[GGA-PBE] Sc3InN4 (space group P4/mmm): unit-cell edge length a = 3.224 Å, unit-cell edge length c = 9.188 Å, ρ = 5.315 g cm⁻³, average nearest-neighbor distance = 2.246 Å
[GGA-PBEsol] In3PAsBi (space group No. 44): unit-cell edge length a = 4.392 Å, lattice constant b = 4.393 Å, unit-cell edge length c = 18.76 Å, ρ = 6.049 g cm⁻³, average nearest-neighbor distance = 2.658 Å
[GGA-PBEsol] BaSrNBr (space group R3m): unit-cell edge length a = 3.988 Å, unit-cell edge length c = 22.81 Å, ρ = 5.055 g cm⁻³, average nearest-neighbor distance = 2.813 Å, minimum distance from Br to its nearest neighbors = 3.191 Å, maximum first-shell bond length around bromine = 3.461 Å
[rev-vdW-DF2] WTaS4 (space group No. 187), P = 1.5 GPa: unit-cell edge length a = 3.231 Å, unit-cell edge length c = 12.03 Å, ρ = 7.533 g cm⁻³, average nearest-neighbor distance = 2.440 Å, mean distance d_avg of the 6 nearest atoms from the Ta site = 2.454 Å